First-principles data

a cubic C(111)/hexagonal Si3N4(0001) heterostructure was studied in r2SCAN+rVV10 with HSE06 band edges, where its band offset VBM(C) − VBM(Si3N4) equals 1.43 eV and its band offset CBM(C) − CBM(Si3N4) equals 0.94 eV. Experiment gives the interface of C with Si3N4 a valence band offset of 2.7 eV (C's edge is the higher, film, C is epitaxial graphene on 6H-SiC, XPS).

Within r2SCAN+rVV10 with HSE06 band edges, a SrHfO3(010)/Ge(100) heterostructure (remark: this method missed its lab check) is found to have a band offset VBM(SrHfO3) − VBM(Ge) of -3.52 eV and a band offset CBM(SrHfO3) − CBM(Ge) of 1.55 eV. When the interface of SrHfO3 with Ge is measured, the valence band offset is 3.27 eV (Ge's edge is the higher).

Within DFT (r2SCAN), Zr2Si/CdSe(0001) is found to have an energy per unit interface area of -0.20 J m⁻².

HfNCl on TeO2 was studied in r2SCAN+rVV10, where its interfacial binding energy (E_b) equals 13.77 meV/Å^2, its van der Waals gap equals 3.044 angstrom and its interface dipole barrier equals -0.045 eV.

P-3m1 MgCl2(0001) on I-42m Cu2ZnSiTe4(001) was studied in r2SCAN+rVV10, where its work of separation equals 0.20 J m⁻², its d_min (film–substrate) equals 3.14 angstrom and its potential step due to the interface dipole equals -0.24 eV.

a PtS(110)/Nb2O5(001) heterostructure was studied in r2SCAN+rVV10 with HSE06 band edges, where its band offset VBM(PtS) − VBM(Nb2O5) equals 2.76 eV and its band offset CBM(PtS) − CBM(Nb2O5) equals 0.22 eV.

ThTe(110) deposited on tetragonal BaTiO3(100) was studied in r2SCAN+rVV10 with HSE06 band edges (remark: this method failed a lab check: a barrier's change between two metals on one substrate), where its n-type barrier height equals -0.05 eV and its p-type barrier height equals 3.34 eV.

a TiC(100)/NbGa3(001) junction was studied in r2SCAN+rVV10, where its work of separation equals 2.13 J m⁻², its d_min (film–substrate) equals 2.06 angstrom and its work function difference (TiC minus NbGa3) equals 0.22 eV.

Within r2SCAN+rVV10, a LaS(100)/tetragonal MoO2(100) junction is found to have a work of separation of 1.93 J m⁻², a d_min (film–substrate) of 2.17 angstrom and a work function difference (LaS minus MoO2) of -4.14 eV.

a PrMg(100)/SiS2(010) junction was studied in r2SCAN+rVV10, where its d_min (film–substrate) equals 2.46 angstrom and its potential step due to the interface dipole equals -2.52 eV.

the Cu(001)–OsB2(110) interface was studied in r2SCAN+rVV10, where its work of separation equals 3.43 J m⁻², its work of adhesion W_ad (at most 2γ_metal) equals 3.43 J m⁻², its Young–Dupré contact angle equals 46 deg and its interlayer distance at the interface equals 1.69 angstrom.

Within DFT (r2SCAN), OsB2/GaN(10-10) is found to have an energy per unit interface area of 1.68 J m⁻².

a trigonal Si3N4(10-10)/Tl2PtCl6(110) heterostructure was studied in r2SCAN+rVV10 with HSE06 band edges, where its band offset VBM(Si3N4) − VBM(Tl2PtCl6) equals 0.45 eV and its band offset CBM(Si3N4) − CBM(Tl2PtCl6) equals 4.04 eV.

Within r2SCAN+rVV10, a BiO2(11-1)/ScAlN2(100) [wurtzite (11-20)] junction is found to have a work of separation of 1.73 J m⁻², a d_min (film–substrate) of 1.78 angstrom and a potential step due to the interface dipole of -0.71 eV.

Within r2SCAN+rVV10, the Sn(100)–MoSi2(001) interface is found to have a work of separation of 1.64 J m⁻², a work of adhesion W_ad (at most 2γ_metal) of 1.19 J m⁻², a Young–Dupré contact angle of 0 deg and an interlayer distance at the interface of 2.46 angstrom.

a Rb2S5(001)/PbSe(100) heterostructure was studied in r2SCAN+rVV10 with HSE06 band edges, where its band offset VBM(Rb2S5) − VBM(PbSe) equals -1.25 eV.

InAs on (001) GaSb with Be substitution for Ga at the interface (2D concentration of 1.33×10¹⁴ atoms per cm²) was studied in DFT (r2SCAN), where its interface segregation energy with respect to a bulk-like site in GaSb equals -0.04 eV.

Within r2SCAN+rVV10, a cubic LaAlO3(110)/δ-NbN(100) junction (remark: carriers leaked into the film; an idealized interface; this method failed its lab check) is found to have an inverse areal capacitance of the interface with ions held fixed of 0.1 m²/F and an added EOT (electronic response only) of 0.0 angstrom.

Within r2SCAN+rVV10, a cubic CdS(110)/InGaP2(100) [zincblende (110)] heterostructure, coincidence cell 3 (remark: this method missed its lab check) is found to have a band offset VBM(CdS) − VBM(InGaP2) of -1.03 eV and a band offset CBM(CdS) − CBM(InGaP2) of -0.89 eV.

Within r2SCAN+rVV10, a LaRu2(110)/AlP(110) junction (remark: this method failed a lab check: work of separation) is found to have a work of separation of 2.45 J m⁻².

Within r2SCAN with HSE06 band edges, TiIr3/AlGaN2(000-1) (remark: this method failed its lab check) is found to have an n-type barrier height of 1.97 eV and a p-type barrier height of 2.21 eV.

P42/mnm TiO2(100) on I-42d AgGaTe2(110) was studied in r2SCAN+rVV10, where its work of separation equals 0.48 J m⁻², its d_min (film–substrate) equals 1.94 angstrom and its potential step due to the interface dipole equals 0.18 eV.

RhPb on Si(001) was studied in DFT (r2SCAN), where its energy per unit interface area equals -0.33 J m⁻².

1L MoSi2N4 contacted by Pd(110) was studied in r2SCAN+rVV10 with HSE06 band edges (remark: this method failed a lab check: a barrier's change between two contacts, against spectra), where its n-type barrier height equals 0.45 eV and its p-type barrier height equals 1.927 eV.